crystal & symmetry & functional & remark & result \\
\hline
trigonal LaSc$_2$NO$_2$ & P$\bar{3}$m1 & DFT (r2SCAN) & - & unit-cell edge length a 3.238 angstrom; cell parameter along the c axis 8.526 angstrom; crystal density 5.895 g/cm^3; mean nearest-neighbour distance 2.274 angstrom \\
orthorhombic Mg$_5$Au$_3$ & Cmmm & DFT (r2SCAN) & doubtful: the k-mesh, or the interpolation on it, may be too coarse & unit-cell edge length a 6.982 angstrom; b 9.289 angstrom; cell parameter along the c axis 4.511 angstrom \\
monoclinic Ca$_2$Ag$_3$In & Cm & DFT (r2SCAN) & - & unit-cell edge length a 10.77 angstrom; b 4.708 angstrom; cell parameter along the c axis 7.381 angstrom; crystal density 5.985 g/cm^3; mean nearest-neighbour distance 2.905 angstrom; mean separation ⟨d⟩ between calcium and its 16 closest neighbors 3.495 angstrom \\
cubic ordered Mg$_{0.25}$Cd$_{0.75}$Te & P$\bar{4}$3m & hybrid DFT (HSE06) & - & unit-cell edge length a 6.538 angstrom; crystal density 5.181 g/cm^3; mean nearest-neighbour distance 2.816 angstrom; mean separation ⟨d⟩ between cadmium and its 4 closest neighbors 2.841 angstrom \\